| Crystal | Space group | System | Functional | Remark | Result |
|---|---|---|---|---|---|
| In<sub>2</sub>GaSn<sub>3</sub> | I-4m2 | - | GGA-PBE | - | density of states within about 0.4 eV of the Fermi energy 0.581 states/eV per atom; highest Γ-point phonon frequency of the simulation cell 142.1 cm^-1 |
| Fe<sub>2</sub>S<sub>3</sub>(0001) surface | R-3c | 11.7 Å thick | GGA-PBE | doubtful | density of states within about 0.4 eV of the Fermi energy 0.925 states/eV per atom |
| FeCoB | Fmmm | - | GGA-PBE | - | density of states within about 0.4 eV of the Fermi energy 0.857 states/eV per atom; spin polarization ratio near the Fermi energy -30.69 %; largest atomic spin magnetic moment 1.924 Bohr magnetons |
| Li<sub>3</sub>Al<sub>2</sub> | R-3m | Cd substitutional on Al, +1% biaxial strain in the (0001) plane (cubic {111}), 1 in 14 substituted | GGA-PBEsol | - | density of states within about 0.4 eV of the Fermi energy 0.210 states/eV per atom |
| B<sub>8</sub>N<sub>7</sub>P | Pm | - | GGA-PBEsol | doubtful: the average over energy may be far from the value at the Fermi level itself, and can even change the other way | density of states within about 0.4 eV of the Fermi energy 0.008 states/eV per atom |
| Nb2WMoS8 | Pmm2 | P substituting for S (next to 1 Nb and 2 W), 1 in 16 | PBE+D3(BJ) | - | density of states within about 0.4 eV of the Fermi energy 0.483 states/eV per atom |
| TaNbB<sub>2</sub> | Amm2 | Cl substitutional on B (site 1 of 2), Cl doping level: 25% | GGA-PBEsol | - | density of states within about 0.4 eV of the Fermi energy 0.421 states/eV per atom |
| ZrN | I4/mmm | neutral H interstitial, under -3% of biaxial strain in the (001) plane, 32-atom cell | LDA | - | density of states within about 0.4 eV of the Fermi energy 0.291 states/eV per atom |